## MgZn₃O₄ (P4̄3m, #215)
r²SCAN results
crystal density: 5.00 g/cc
ΔE vs. competing phases: 37 meV/atom
cohesive energy: 4.10 eV/atom

## zinc-blende AlP (F-43m)
r2SCAN+rVV10 results
crystal density: 2.35 g/cc
ΔE vs. competing phases: -561 meV/atom
cohesive energy: 4.37 eV/atom
lab value: density 2.401 g/cm³ (zincblende), cohesive energy 4.21 eV per atom (atomisation enthalpy)

## tantalum diantimonide (C2/m, #12)
optB86b-vdW results
crystal density: 10.39 g/cc
ΔE vs. competing phases: -51 meV/atom
DOS at the Fermi level: 0.13 per eV per atom

## LaSiH (Cmcm, #63)
HSE results
crystal density: 5.22 g/cc
ΔE vs. competing phases: -75 meV/atom

## In3Te (Imma)
r2SCAN+rVV10 results
crystal density: 6.90 g/cc
ΔE vs. competing phases: 54 meV/atom
cohesive energy: 2.78 eV/atom
DOS at the Fermi level: 0.36 per eV per atom

## MoPt (Pmma)
r²SCAN results
crystal density: 15.98 g/cc
ΔE vs. competing phases: -58 meV/atom
cohesive energy: 6.00 eV/atom
DOS at the Fermi level: 0.69 per eV per atom
lab value: MoPt (phase not stated): density 15.7 g/cm³ (approximate)

## Pt₅ZnAl₂ (Cmmm, #65)
r²SCAN results
crystal density: 15.61 g/cc
ΔE vs. competing phases: 3 meV/atom
DOS at the Fermi level: 0.15 per eV per atom

## Ba₆AgO₂ (C2/c, #15)
HSE results
crystal density: 3.77 g/cc
ΔE vs. competing phases: 57 meV/atom